Simulation summary

DFT-r2SCAN gives AgCrTiS₄ (I2₁2₁2₁, no. 24) a volume of 19.2 Å³/atom.
r2SCAN+U+rVV10 predicts that Mn(SO4)2 (C2/m) has a volume of 12.3 Å³/atom.